Simulation summary

At the ωB97X-D3(BJ) level, the gas-phase oxidative addition Ru(acac)2(CO) + SiH2Cl2 → RuH(SiHCl2)(acac)2(CO) (acac: acetylacetonate) (remark: the bond is only partly broken in the product) shows a r_Si–H (broken bond, product geometry) of 1.67 Å, a residual Si···H Mayer bond order in the product after cleavage of that bond of 0.49, a product Ru-Si bond length (bond formed by the reaction) of 2.40 Å, a product Mayer bond order for the newly created Ru–Si bond of 0.69, a product Ru-H bond length (bond formed by the reaction) of 1.62 Å and a product Mayer bond order for the newly created Ru–H bond of 0.51.